First-principles data

formula & space group & system & method & remark & result \\
\hline
N on O's site in amorphous In-Ga-Zn oxide (In:Ga:Zn = 2:1:2) & - & at an O site originally bonded to Zn at 1.97 Å, In at 2.04 Å, In at 2.09 Å & HISS & a learned potential made the glass; not checked against measurements, and a related check on crystals missed; one site in one model & reaction energy for filling the oxygen vacancy with ½N$_2$ (charge state 0 → -1, Fermi level at the CBM, negative if favorable) 0.68 eV; reaction energy for filling the oxygen vacancy with ½N$_2$ (charge state +2 → -1, Fermi level at the CBM, negative if favorable) -0.19 eV \\
low quartz (O$_2$Si) & - & Pt$_\text{Si}$ center, charge 0, spin 1, about C2 symmetry, nucleus: Pt with 4 O at 1.87 to 1.89 Å, part of the defect and with the most spin & DD-PBE0 on HSE06 geometries & transition-metal guests' couplings missed their lab check; the orbital term is left out, and may be large & axial component (A$_∥$ − A$_{iso}$)/2 of the ¹⁹⁵Pt hyperfine tensor 70.1 MHz \\
PF$_3$ adsorbed on Rh(111) already carrying 5.1 P adatoms per square nanometre & - & A = 1.57 nm² & RPBE//rev-vdW-DF2 & the same calculation in rev-vdW-DF2 missed its lab check on clean surfaces; the surface itself rearranges; the clean surface's cell may differ in width & change in adsorbate binding energy from the clean surface (positive = weakened, negative = strengthened) 0.56 eV \\
gaseous C2H5Br & - & name: bromoethane & binary-encounter-Bethe (BEB) theory on Hartree-Fock orbitals with an ωB97M-V threshold & not checked against measurements & maximum total electron-impact ionization cross section 9.75 Å²; electron kinetic energy at the ionisation cross-section peak (E$_{peak}$) 68 eV \\
amorphous Al$_2$O$_3$ with 7.2 OH per 100 Å² of surface & - & reaction MoF6 → MoF5* + F* at a full inhibitor layer of bis(dimethylamino)dimethylsilane (bound by SiMe2(NMe2)2 + H* → SiC4H12N* + C2H7N; 1.8 per nm²), 1.11 nm² supercell, gas pressure 10 Pa & transition-state theory on rev-vdW-DF2//r²SCAN+rVV10 & not checked against measurements; from a constrained structure, not a true saddle; in the adsorbed product the ligand only bridges to the surface; one patch of a glass that a learned potential made; other bonds change too; the slab has a lower form; the top may be a constrained point on the way into the layer; with estimated vibrations & log10 of net reaction events per site per second at 250 °C, disregarding competing reactions 1.1; log10 of net reaction events per site per second at 400 °C, disregarding competing reactions 0.5; log10 of net reaction events per site per second at 550 °C, disregarding competing reactions -1.7 \\
SiHF adsorbed on Si-terminated ZrSi2(021) (axes c < a < b) & - & - & rev-vdW-DF2 & - & shortest silicon-silicon bond from adsorbate to surface 2.41 Å; smallest bond length between Si of the adsorbate and Zr of the surface 3.31 Å; F-Si bond length of the adsorbed species 1.63 Å; Si-H bond length of the adsorbed species 1.50 Å \\
CCCHCHCHO* + O* → CCCHCCHO* + OH* step on the (111) surface of Cu & - & - & optB88-vdW//rev-vdW-DF2 & the same calculation in rev-vdW-DF2 missed its lab check & transition-state energy relative to the separately adsorbed reactants 0.89 eV \\
CuS$_2$ & Pnnm & r2SCAN-relaxed structure, c < a < b & LAK & - & ballistic conductance per unit area across the (111) plane 0.613 ×10¹⁵ S/m² \\
amorphous In-Ga-Zn oxide (In:Ga:Zn = 2:1:1) & - & O atom (bonded to 2 In and 2 Zn at 1.97 to 2.32 Å), defect-free, quenched sample 3 & r2SCAN & such values missed their lab check; a learned potential made the glass & NQCC C_Q for ¹⁷O 1.24 MHz; quadrupolar asymmetry 0.12 \\
amorphous phase of In-Ga-Zn-O with 1:1:2 cation stoichiometry & - & H atom (neighbours Zn at 1.67 Å (which has 4 O), In at 2.19 Å (5 O); nearest O at 2.17 and 2.40 Å) with the most spin in its sphere at interstitial H (charge 0; as H on metal; nearest metals Zn at 1.7 Å, In at 2.2 Å, Zn at 2.4 Å, Zn at 2.6 Å and Zn at 3.2 Å) & r2SCAN & a learned potential made the glass; the structure isn't a minimum in HSE06; this form is never the stable one in HSE06 & s-channel spin population in the atom's projector augmented-wave sphere 0.187 electrons \\
initially bare anatase TiO2(101), after adsorbing 1.7 HCl per nm² & - & 1.16 nm² cell & r²SCAN+rVV10 & - & mean net atomic charge (Bader) before modification, surface O that gains 1 added H neighbors -1.04 e; mean Bader charge of surface O bonded to 1 added H, after modification -1.23 e; pre-modification average O–Ti back-bond distance (bonds that remain unbroken) at surface O sites that bind 1 added H 1.829 Å; d$_{bb}$(O–Ti), mean over intact back bonds, after modification, surface O bonded to 1 added H 1.990 Å \\
electron-impact dissociative attachment of TeO$_2$Cl$_2$ gas forming TeOCl$_2$ and O⁻ & - & - & ωB97M-V//ωB97X-D3(BJ) & not checked against measurements & thermodynamic energy threshold E$_{thr}$ at 0 K 0.43 eV \\
an isolated pair of neutral Zn and Se atoms & - & lowest electronic state found, spin-unrestricted & scalar-relativistic r²SCAN & - & spin-squared expectation value ⟨S²⟩ at 2 Å 0.00; spin-squared expectation value ⟨S²⟩ at 2.2 Å 0.00 \\
RuO(C$_2$H$_4$)F$_3$(a) → RuOF$_3$(a) + C$_2$H$_4$(a) on the ruthenium (0001) surface & - & - & harmonic transition-state theory on r²SCAN+rVV10//rev-vdW-DF2 & the same calculation in rev-vdW-DF2 missed its lab check on barriers; only an estimate, as no saddle converged; further bonds break past the saddle & base-10 logarithm of the forward reaction rate constant in s⁻¹ at 200 °C 9.5; base-10 logarithm of the forward reaction rate constant in s⁻¹ at 300 °C 10.2; base-10 logarithm of the forward reaction rate constant in s⁻¹ at 400 °C 10.6; log10 of the reverse rate constant in s⁻¹ at 300 °C, per site at unit coverages 5.3 \\
iridium–gold neutral-atom pair in isolation & - & lowest-energy electronic state found & scalar-relativistic r²SCAN & - & energy of the highest occupied orbital at an internuclear distance of 0.45 Å -3.74 eV; energy of the highest occupied orbital at an internuclear distance of 0.5 Å -4.87 eV; energy of the highest occupied orbital at an internuclear distance of 0.6 Å -5.43 eV; energy of the highest occupied orbital at an internuclear distance of 0.7 Å -5.87 eV; energy of the highest occupied orbital at an internuclear distance of 0.8 Å -5.52 eV; energy of the highest occupied orbital at an internuclear distance of 0.9 Å -5.22 eV \\
gaseous ScCl2I⁺ & - & doublet, cation of: dichloroiodoscandium & ωB97X-D3(BJ) & - & zero point energy (ZPE) 0.087 eV \\
F_O in amorphous In-Ga-Zn-O (In:Ga:Zn = 3:1:1) & - & O site, pre-defect bonds to In of 2.03/2.06/2.09 Å, E$_F$ = E$_C$, vs. ½F$_2$ and ½O$_2$ & HISS & a learned potential made the glass; not checked against measurements; one site in one model; includes a lasting rearrangement of the glass & energy required to form the defect in charge state -1 0.74 eV \\
WSi$_2$N$_4$/WSi$_2$N$_4$ bilayer at 0° twist in AbBcBbA BcCaCcB registry & - & notation starts at the bottom, capitals mark anions, subject to a perpendicular field D/ε0, positive when directed upward, structure kept fixed, step is the potential change from the lower vacuum to the upper, net of the bare applied-field drop & rev-vdW-DF2 & not checked against measurements & potential step at an applied field of -2 V/nm -2980.9 mV; potential step at an applied field of -1 V/nm -1420.9 mV; potential step at an applied field of -0.4 V/nm -484.8 mV; potential step at an applied field of 0 V/nm 139.2 mV; potential step at an applied field of 0.4 V/nm 763.2 mV; potential step at an applied field of 1 V/nm 1699.4 mV \\
(2×1)-reconstructed Si(100) surface with each dimer atom capped by one Cl & - & surface Si atom (bonded to Cl and Si, and to 2 O of the adsorbate; 1.3 Å below the adsorbate-free surface's top heavy atom; one of 2 alike) beside reacted RuO4 (split into Ru (on Si) and 4 × O (on Si)), coverage 0.85 × 10¹⁴ cm⁻² & r²SCAN on r²SCAN+rVV10 geometries & other products may be lower & net Bader charge of the silicon atom in the ground state 2.10 e; Si Bader charge (core-hole state, incl. hole charge) 1.83 e \\
bcc Nb & - & vacancy-mediated Re diffusion on the Nb sublattice, path: the lowest for long-range travel & PBEsol & this method missed its lab check & migration volume (positive if pressure raises the barrier) 0.2 Å³ \\
perovskite CaTiO3 with 3 Sn for Ti in 8 formula units & - & one quasi-random cell, stress-free, space group P1, pseudocubic axes a ≤ b ≤ c, single domain at 0 K and fixed strain & PBEsol & the same calculation in r2SCAN+rVV10 missed its lab check; the cell is polar, so this may be a frozen ferroelectric's response; r2SCAN+rVV10 overestimates undoped CaTiO3's permittivity & smallest eigenvalue of the static dielectric tensor 34.2; principal static dielectric constant ε$_2$ (ε$_1$ ≤ ε$_2$ ≤ ε$_3$) 70.0; maximum principal static relative permittivity 110 \\
Al-doped rutile TiO$_2$ with 2 Al replacing Ti and 1 O vacancy per 16 formula units & - & lowest arrangement found, (101) film strained 50% of the way to the lattice of RuO2, space group P1, the ideal rutile cell's axes, single domain at 0 K and fixed strain & LDA & the same calculation in r2SCAN+rVV10 missed its lab check; the rutile cell can't hold a distortion that may lower it; for one orientation of the dopants; the cell is polar, so this may be a frozen ferroelectric's response; undoped rutile TiO2 comes out much too soft & smallest eigenvalue of the static dielectric tensor 58.2; principal static dielectric constant ε$_2$ (ε$_1$ ≤ ε$_2$ ≤ ε$_3$) 89.2; maximum principal static relative permittivity 338 \\
gas-phase reaction Ir(OAc)3 → Ir(OAc)2 + OAc & - & - & r²SCAN-D4//PBE0-D3(BJ) & not checked against measurements & BDE at 298 K 307.7 kJ/mol \\
amorphous In-Ga-Zn oxide (In:Ga:Zn = 3:1:2) & - & In atom (neighbours O at 2.11, 2.14, 2.15, 2.27 and 2.53 Å; H at 1.87 Å; nearest metal Zn at 2.95 Å; 1.87 Å from the defect) at an O vacancy holding one H (charge 0; as H on metal; the missing O was bonded to 2 In, 1 Ga and 1 Zn; nearest metals Zn at 1.9 Å, Ga at 2.0 Å, In at 2.1 Å, In at 2.2 Å and Ga at 3.7 Å) & LAK on r²SCAN geometries & not checked against measurements; a learned potential made the glass; it may ionize in a larger cell; the isotropic part lacks core polarization; this form is never the stable one in HSE06 & ¹¹⁵In isotropic hyperfine coupling constant 306 MHz; ¹¹⁵In hyperfine interaction along the principal axis of weakest coupling 292 MHz; ¹¹⁵In hyperfine interaction along the principal axis of second-strongest coupling 293 MHz; principal value of A(¹¹⁵In) with the largest magnitude 331 MHz \\
amorphous Si$_3$N$_4$ with 4.3×10¹⁴ cm⁻² NH$_2$ and 4.3×10¹⁴ cm⁻² NH & - & MoO2Cl2 adsorbed on a full inhibitor layer of butyltrihydroxysilane (bound by Si(nBu)(OH)3 + NH2* → SiC4H11O3* + NH3; 3.4 per nm²), supercell area of 1.16 nm² & ωB97M-V//r²SCAN+rVV10 & not checked against measurements; one patch of a glass that a learned potential made; the slab has a lower form & non-dissociative adsorption energy (negative if bound) -0.69 eV \\
GaEt3 adsorbed on bare bixbyite In2O3(111) & - & coverage 0.56 per nm², intact & rev-vdW-DF2//r²SCAN+rVV10 & not checked against measurements & adsorption energy (negative if bound) -1.37 eV \\
La/Nb-codoped HfO$_2$ in the antipolar Pbca phase, 6.25 cation% La and 6.25 cation% Nb & - & zero external stress, random alloy modelled by one Hf$_{28}$La$_2$Nb$_2$O$_{64}$ SQS & r²SCAN+rVV10 & - & average effective coordination number of La 6.9; mean bond length at La sites 2.370 Å; average effective coordination number of Hf 6.8; mean bond length at Hf sites 2.136 Å; average effective coordination number of Nb 6.7; mean bond length at Nb sites 2.054 Å \\
clean Cu(111) surface versus an a-SiO$_2$ surface with 4.1 OH groups per nm² & - & initial uptake of tetrakis(dimethylamido)hafnium after the inhibitor methanesulfonic acid (100 Pa; a layer with a one-molecule gap in each cell wherever it stays), p$_{precursor}$ = 10 Pa & transition-state theory on r²SCAN+rVV10 (no better than guessing on published processes) & this method missed its lab check on sticking probabilities; first steps on ideal surfaces, not a film's selectivity; one patch of a glass that a learned potential made; the slab has a lower form; this approach missed its lab check on selectivity; uptake on Cu(111) is rough; uptake on SiO2 is rough & log10 of the ratio of the uptake rate on Cu(111) to that on SiO$_2$ at 150 °C 1.8; log10 of the ratio of the uptake rate on Cu(111) to that on SiO$_2$ at 250 °C 1.8 \\
amorphous phase of In-Ga-Zn-O with 5:1:6 cation stoichiometry & - & O atom (neighbours Zn at 1.97 Å (which has 5 O), Zn at 1.98 Å (3 O), In at 2.06 Å (5 O), Zn at 2.43 Å (4 O); 2.81 Å from the defect) at interstitial H (charge -1; as H on metal; nearest metals Zn at 1.6 Å, Zn at 1.7 Å, In at 2.7 Å, In at 3.4 Å and Ga at 3.6 Å) & r2SCAN & not checked against measurements; a learned potential made the glass; usually not the lowest form at this charge; includes a lasting rearrangement of the glass; without the cell's charged background, about 0.2 eV higher per unit of positive charge; with the core hole its sign may differ & initial-state ΔBE(O 1s) vs. the O mean in the defect-free film -0.50 eV; initial-state O 1s core-level binding energy shift relative to the same atom in the defect-free structure -0.93 eV \\
gaseous CH2CN & - & name: cyanomethyl radical & ωB97M-V//ωB97X-D3(BJ) & - & C 2p weight in the excess-electron MO of the relaxed anion 70 %; N 2p weight in the excess-electron MO of the relaxed anion 27 %; r$_{rms}$ of the extra electron's orbital in the relaxed anion 1.7 Å \\
gas-phase reaction BH2(SiH3) → BH(SiH3) + H & - & - & PBE0-D3(BJ) & not checked against measurements & BDE at 298 K 406.7 kJ/mol; reaction entropy at a temperature of 298 K and a pressure of 1 bar 113 J/(mol K) \\
bare Pt(111) & - & 3-hexyne adsorbed, 1.07 nm² cell, gas at 10 Pa & transition-state theory on r²SCAN+rVV10 & its electronic state is in doubt & log10 of the equilibrium fractional coverage of the molecular (non-dissociated) precursor state at 250 °C, ignoring its reactions 0.0 \\